Calculated properties

Task: estimate the PBEsol on HSE06 geometries result for nitrogen substituting for oxygen (NO) in m-zirconium oxide (charge +2, spin 1/2, on the O site with 3 Zr at a mean 2.09 Å, about C1 symmetry, nucleus: Zr with 6 O at 2.06 to 2.27 Å and 1 N at 2.26 Å, 2.26 Å from the atom with the most spin) (remark: the isotropic part lacks core polarization).
Answer: Zr-91 spin-dipolar hyperfine constant A_dip (A∥ = A_iso + 2A_dip) 0.54 MHz

Task: estimate the HSE06 hybrid DFT result for silicon substituting for hafnium (SiHf) in ordered Hf₀.₅Zr₀.₅O₂ in Pc (polar orthorhombic phase, Hf and Zr in alternate (001) planes, charge +1, spin 1/2, about C1 symmetry, nucleus: Zr with 7 O at 2.03 to 2.27 Å, 3.73 Å from the atom with the most spin) (remark: the isotropic part lacks core polarization).
Answer: Zr-91 spin-dipolar hyperfine constant A_dip (A∥ = A_iso + 2A_dip) -0.37 MHz